hydrogen interstitial defect in a-In-Zn-O, In/Zn = 1/1 by HSE06 hybrid DFT (remark: a learned potential made the glass; not checked against measurements; some of its traps are shallow in r2SCAN, and may ionise in a larger cell) → between-site standard deviation of EOH − E_hydride (charge state -1, OH adjacent to two trapped electrons) 0.54 eV
an adlayer of SiCl on Si-terminated NiSi2(111), 1.15 nm² cell by r²SCAN+rVV10//rev-vdW-DF2 (remark: not checked against measurements; the surface itself rearranges) → mean energy of formation per adspecies at a surface density of 6.9 nm⁻², relative to SiH4(g), HCl(g) and H2(g) -1.21 eV, mean energy of formation per adspecies at a surface density of 7.8 nm⁻², relative to SiH4(g), HCl(g) and H2(g) -1.16 eV
amorphous 4:1:1 indium-gallium-zinc oxide, O atom (bonded to 4 In; 3.64 Å from the defect) at interstitial H (charge -1; as H on metal; nearest metals Zn at 1.7 Å, In at 2.3 Å, In at 2.4 Å, In at 2.5 Å and In at 3.0 Å) by r2SCAN meta-GGA (remark: not checked against measurements; a learned potential made the glass; usually not the lowest form at this charge; includes a lasting rearrangement of the glass; without the cell's charged background, about 0.2 eV higher per unit of positive charge; with the core hole its sign may differ) → O 1s binding energy shift without final-state effects, relative to the O average in the defect-free film -0.06 eV, defect-induced initial-state shift in the O 1s binding energy of the same atom 0.40 eV
ZnF on Mo(110) by rev-vdW-DF2 (remark: this method missed its lab check; some starts fell apart, so it may be short-lived) → formation energy (reference species: Zn(s), HF(g), H2(g)) -1.35 eV
V_O near the interface of m-HfO2 (001) over amorphous SiO2, 2.2 Å into the amorphous SiO2 from interface 1, total charge 0, reaction: Si-Si + H2O → Si-OH + H-Si by RPBE (remark: one path at one site in one model; a route with other bond changes is lower; an end point may not be fully relaxed; may include a change elsewhere in the stack; not checked against measurements) → Ea,fwd 1.70 eV, backward barrier 2.48 eV
α-cristobalite SiO2(101) with single silanols (one OH per surface Si) at 4.9 per nm², reaction Hf-O-H* + ZrCl4 → Hf-O-ZrCl3* + HCl (next cycle's ligand exchange; following O-H* + HfCl4 → O-HfCl3* + HCl and then O-HfCl3* + H2O → O-HfCl2(OH)* + HCl and then O-HfCl2(OH)* + H2O → O-HfCl(OH)2* + HCl and then O-HfCl(OH)2* + H2O → O-Hf(OH)3* + HCl; the grafted Hf is bonded to one O and one OH of the surface), in-plane supercell area 1.63 nm² by r²SCAN+rVV10 → net Bader charge of the reacting O atom at the saddle point -1.27 e, net Bader charge of the reacting H atom at the saddle point 0.41 e, net Bader charge of the reacting Zr atom at the saddle point 2.51 e, net Bader charge of the reacting Cl atom at the saddle point -0.40 e
pentatitanium trisilicide (Ti5Si3) [P63/mcm, No. 193], Vac_Ti defect by r2SCAN meta-GGA (remark: not checked against measurements; uses lower magnetic states in which it wasn't relaxed) → saddle-point volume minus initial-state volume for a basal-plane jump 8.2 Å^3, harmonic TST attempt frequency (Vineyard) for basal-plane hops 4.6 THz, absolute value of the imaginary vibrational frequency at the transition state for diffusion within the basal plane 4.6 THz
polar orthorhombic (Pca21) Hf0.5Zr0.5O2 with Cd on 6.25% of the cation sites and compensating vacancies on 3.12% of the O sites, zero external stress, one Hf15Zr15Cd2O62 SQS supercell, one domain, index 1 for the long axis and 3 for the polar axis, pointing along P relative to fluorite by DFT-LDA (remark: not checked against measurements) → e33 piezoelectric coefficient -1.29 C/m2, e31 piezoelectric coefficient -0.70 C/m2, e32 piezoelectric coefficient -1.42 C/m2, e15 piezoelectric coefficient -0.01 C/m2, e24 piezoelectric coefficient 0.64 C/m2
amorphous 1:2:1 indium-gallium-zinc oxide, O atom (bonded to 1 In and 2 Ga; 3.86 Å from the defect) at interstitial H (charge +1; as a hydroxyl; nearest metals In at 2.7 Å, Ga at 2.9 Å, In at 2.9 Å, Ga at 3.2 Å and Ga at 3.3 Å) by r2SCAN meta-GGA (remark: not checked against measurements; a learned potential made the glass; includes a lasting rearrangement of the glass; without the cell's charged background, about 0.2 eV higher per unit of positive charge; with the core hole its sign may differ) → O 1s binding energy shift without final-state effects, relative to the O average in the defect-free film 0.31 eV, defect-induced initial-state shift in the O 1s binding energy of the same atom 0.04 eV
free-standing HfO2 slab (parent phase: tetragonal P42/nmc, orientation: (110), cation layers: 2), indexed with a = 3.6 Å, b = 3.6 Å, c = 5.2 Å, coverage of 2 H2O per 26 Å² on each surface by LDA on r²SCAN+rVV10 geometries (remark: the same calculation in r2SCAN+rVV10 missed its lab check; the bare film was held to its symmetry) → average adsorption energy E_ads per H2O molecule, referenced to the clean slab (negative if favourable) -3.000 eV
homoepitaxial Ru adatom on Ru(0001) under 3% biaxial compressive strain by transition-state theory on r²SCAN+rVV10 (remark: not checked against measurements; functionals disagree on its spin) → adatom hop rate per path along the easy diffusion direction at 25 °C 1.2e+07 s⁻¹, adatom hop rate per path along the easy diffusion direction at 100 °C 1.4e+08 s⁻¹, adatom hop rate per path along the easy diffusion direction at 250 °C 2.2e+09 s⁻¹, adatom hop rate per path along the easy diffusion direction at 400 °C 1.1e+10 s⁻¹
4H-SiC [P63mc], N on C's site next to interstitial O, 4H polytype, charge 0, spin 1/2, on the quasi-cubic site of C, about Cs symmetry, nucleus: Si with 1 O at 1.62 Å, 2 C at 1.85 Å and 1 N at 1.95 Å, with the most spin by HSE06 hybrid DFT (remark: this charge is never the stable one; the isotropic part lacks core polarization) → eigenvalue of A(²⁹Si) closest to zero -243 MHz, median-magnitude eigenvalue of A(²⁹Si) -244 MHz, largest-magnitude principal value of the ²⁹Si hyperfine tensor -335 MHz
Nb–Cd pair (neutral atoms, isolated), positive sign corresponds to δ+ on Cd, lowest electronic state obtained by scalar-relativistic r²SCAN → net electric dipole at a pair distance of 2.2 Å -0.47 D, net electric dipole at a pair distance of 2.4 Å 0.16 D, net electric dipole at a pair distance of 2.6 Å 0.48 D, net electric dipole at a pair distance of 2.8 Å -0.82 D
HF-assisted hydrolysis of the Si-Br bond of SiH2(SiH3)-Br (cluster model of halogen-etched Si) in water, 3 extra explicit H2O, [etchant] = 1 M, associative pathway by LC-ωPBE-D3(BJ)/SMD//B3LYP-D4 (remark: this method missed its lab check; no saddle was found, so a constrained structure stands in for it) → G_rel of the 1st TS (forming Si–O bond, 25 °C, zero at separated reactants) 31.6 kJ/mol
the aqueous cleavage of the Si-O bond of Si(OH)2F-OSi(OH)3 (a cluster model of SiO2) by F⁻, 3 further explicit waters, etchant at 1 mol/L, associative path by DLPNO-CCSD(T)/CBS//B3LYP-D4 plus ωB97M-V/SMD solvation (remark: this method missed its lab check) → Gibbs free energy of activation ΔG‡ at 25 °C for the greatest climb from the reactants or any previously reached minimum 65.5 kJ/mol, per-bond log10 TST rate (rate in s⁻¹) for 1 M etchant at T = 25 °C 1.3
Si0.5Ge0.5(100), with OH on each dimer's Si and H on its Ge, on alternate sides of the row, etch step (*Ge)(*GeH)(*Si)Si(OH) + HF(g) + HF(g) → (*GeH)(*Si)SiF(OH) + *GeH + HF(g) (HF breaking the Si-Ge back bond, with a second HF as the proton's relay), at the Si that starts bonded to O at 1.66, Si at 2.36, Ge at 2.39 and Ge at 2.47 Å, whose 2.39 Å bond breaks, 1.22 nm² cell by HSE06-D3(BJ)//r²SCAN+rVV10 (remark: its k-points omit Γ, so the gap may be too wide; one random arrangement of the alloy) → calculated electronic band gap of the thin slab prior to the step, with surface states included 1.89 eV, slab HOMO energy vs. vacuum before the reaction step -4.99 eV, lowest unoccupied level of the slab relative to the vacuum level before reaction -3.10 eV, calculated HOMO–LUMO gap of the thin slab at the transition state, including surface states 1.95 eV, calculated electronic gap of the thin product slab (surface states included, no gas-phase products present) 2.04 eV, slab HOMO energy vs. vacuum after reaction, with any gas-phase product removed -5.16 eV
α-quartz germania, Ta_i defect by r²SCAN with HSE06 band edges (remark: a lower state may be missing; spin-orbit coupling matters here, and is left out; less sure for a partly filled d or f shell; an unsure finite-size correction; the host's gap may be too narrow; the guest may have taken a host atom's site) → (3+/+) CTL above the VBM 3.07 eV, (3+/+) CTL below the CBM 2.42 eV
an adlayer of NO on Co/Si-terminated CoSi(100), 1.17 nm² cell by rev-vdW-DF2 (remark: not checked against measurements) → mean energy of adsorption per adsorbed species at 0.9 nm⁻² (more negative = stronger binding, zero = unbound) -2.54 eV, mean energy of adsorption per adsorbed species at 3.4 nm⁻² (more negative = stronger binding, zero = unbound) -2.51 eV, mean energy of adsorption per adsorbed species at 5.1 nm⁻² (more negative = stronger binding, zero = unbound) -2.44 eV, mean energy of adsorption per adsorbed species at 6.8 nm⁻² (more negative = stronger binding, zero = unbound) -2.17 eV, mean energy of adsorption per adsorbed species at 8.5 nm⁻² (more negative = stronger binding, zero = unbound) -1.95 eV, mean energy of adsorption per adsorbed species at 13.7 nm⁻² (more negative = stronger binding, zero = unbound) -1.43 eV
m-ZrO2(-111) hydroxylated with 4.5 bridging OH nm⁻², full inhibitor layer of pyridine (bound by pyridine → pyridine*), 3.8 molecules per nm² in a 1.33 nm² surface cell by transition-state theory on rev-vdW-DF2//r²SCAN+rVV10 (remark: r2SCAN+rVV10 missed its lab check on layers' densities and losses; this layer may not form) → log10 of the rate coefficient for molecular desorption in s⁻¹ at 150 °C 7.8, log10 of the rate coefficient for molecular desorption in s⁻¹ at 250 °C 9.6, log10 of the rate coefficient for molecular desorption in s⁻¹ at 350 °C 10.8, log10 of the rate coefficient for molecular desorption in s⁻¹ at 450 °C 11.6
F occupying the oxygen site in amorphous 3:2:1 In-Ga-Zn oxide, mean over sites, Fermi level at the conduction band minimum, against ½F2 and ½O2 by r2SCAN meta-GGA (remark: a learned potential made the glass; not checked against measurements) → E_form, charge state +1 -1.14 eV
Si(100)-(2×1), with one F on each dimer atom, C atom (in C5H13AlO; bonded to H, O and 2 C) of reacted AlMe2(OiPr) (turned into C5H13AlFO (with F from the slab, on Si)), coverage 0.85 per nm² by HSE06 ΔSCF on r²SCAN+rVV10 geometries (remark: its lab check passed, but had no case like this; other products may be lower; less sure, as electrons probably drifted into a level that the hole pulls down) → BE(C 1s) relative to E_vac of the surface prior to adsorption (single-line experimental calibration) 292.96 eV
substrate-free Hf0.5Zr0.5O2 film with a thickness of 6 cation layers, cut parallel to the (001) plane of the polar Pca21 crystal, polar axis c, Hf and Zr in alternate planes, at +3% biaxial strain, with 1 × (OH⁻ added on the positive face and H⁺ added on the negative face) per 28 Å² cell by HSE06 on r²SCAN+rVV10 geometries (remark: not checked against measurements; includes the effect of the field from its faces' net charge; rough, as the bare film leaves this phase) → E(products) − E(reactants) per pair of charges put on the faces when the bare slab takes up H2O -0.156 eV
amorphous 2:1:2 indium-gallium-zinc oxide, In atom (with a share of the trapped electrons; neighbours O at 2.16, 2.20, 2.25, 2.27 and 2.28 Å; nearest metal Ga at 2.98 Å; 1.94 Å from the defect) at an O vacancy (charge 0; the missing O was bonded to 2 In and 2 Zn; nearest metals Zn at 1.6 Å, Zn at 1.7 Å, In at 1.9 Å, In at 2.6 Å and Ga at 3.4 Å) by LAK on r²SCAN geometries (remark: such values missed their lab check, which had only other elements; a learned potential made the glass) → ¹¹⁵In quadrupole coupling C_Q (eQV_zz/h) -142 MHz, electric field gradient asymmetry parameter 0.35
hydrogenated amorphous silicon-carbon alloy (a-SiC:H) with 42 at.% H (model composition Si40C44H60), one CO molecule, at the limiting aperture of a single model cell, centered 1.23 Å from the closest atom of the undeformed glass, with a nearest contact of 1.87 Å from diffusant C to network H by rev-vdW-DF2 on r²SCAN+rVV10 geometries (remark: not checked against measurements; the glass is a bond-switching model; for the intact gas, which may also react with the glass) → activation energy for permeation, from the gas phase to the top of the easiest path through the glass 0.96 eV, overall diffusion barrier along the optimal minimum-energy path (MEP) through the glass, referenced to the lowest-energy site 1.16 eV
CH3NHCH(ads) → CH3NHC(ads) + H(ads) on the Rh(111) surface by harmonic transition-state theory on RPBE//rev-vdW-DF2 → base-10 logarithm of the forward reaction rate constant in s⁻¹ at 200 °C 9.9, base-10 logarithm of the forward reaction rate constant in s⁻¹ at 300 °C 10.7, base-10 logarithm of the forward reaction rate constant in s⁻¹ at 400 °C 11.2, log10 of the reverse rate coefficient in s⁻¹ per surface site at 300 °C, for unit coverages of the reacting species 2.9
Ru–Hg pair (neutral atoms, isolated), lowest electronic state found, classical scattering, repulsive part of the potential, Ru projectile on a stationary Hg target, lab-frame energy by scalar-relativistic r²SCAN (remark: not checked against measurements) → nuclear stopping power per unit atomic number density at 150 eV 368 eV Å², nuclear stopping power per unit atomic number density at 451 eV 713 eV Å², nuclear stopping power per unit atomic number density at 1504 eV 1390 eV Å², nuclear stopping power per unit atomic number density at 4512 eV 2350 eV Å²
gas-phase reaction HfCp2Cl2 + HOSiH2OSiH2OH → Hf(OSiH2OSiH2OH)CpCl2 + CpH, second reactant: a molecular model of a pair of neighbouring silanols; surface modeled: silica by ωB97X-D3(BJ) → new Hf–O bond length in the first product 1.93 Å, first-product Mayer bond order for the newly created Hf–O bond 1.03, Hirshfeld partial charge on the Hf atom of the first product 0.64 e, H-C distance (new bond, second product) 1.11 Å, Mayer bond order of the new H-C bond in the second product 0.92
loss of Br⁻ from MnBr3 on gas-phase electron attachment to leave neutral MnBr2 by r²SCAN-D4//ωB97X-D3(BJ) (remark: not checked against measurements) → thermodynamic threshold energy at 0 K -1.59 eV
clean W(110) surface, reaction Mo(CO)6 → Mo(CO)5* + CO* at a full inhibitor layer of 1,2,4-triazole (bound by triazole → C2H3N3*; 2.7 per nm²), less one molecule per cell,, in-plane cell area 1.48 nm² by rev-vdW-DF2//r²SCAN+rVV10 (remark: not checked against measurements) → reaction energy before product desorption, relative to the separated reactants -3.89 eV
amorphous InGaZnO4, O atom (bonded to 1 In and 2 Ga; 3.48 Å from the defect) at interstitial H (charge -1; as a hydroxyl; nearest metals Ga at 2.5 Å, Ga at 2.7 Å, In at 2.8 Å, Ga at 3.2 Å and Zn at 3.2 Å) by LAK on r²SCAN geometries (remark: such values missed their lab check; a learned potential made the glass; it may ionize in a larger cell; metals trap two of the electrons, and in HSE06 such forms are almost never as stable as charge +1; includes a lasting rearrangement of the glass) → ¹⁷O quadrupole coupling constant (C_Q) 4.66 MHz
dissociative (e,2e) ionization of gas-phase BF(NH3) to NH3⁺ and neutral BF by B2GP-PLYP-D3(BJ)//ωB97X-D3(BJ) (remark: not checked against measurements) → thermodynamic threshold energy at 0 K 10.09 eV
reactant complex of the gas-phase oxidative addition Rh(C2H4)Cp + CH3OH → RhH(C2H4)(CH3O)Cp, spin singlet by ωB97X-D3(BJ) → relative entropy at 298 K and 1 bar (vs. separated reactants) -161.6 J/(mol K), total Hirshfeld charge of the reactant 1 fragment -0.16 e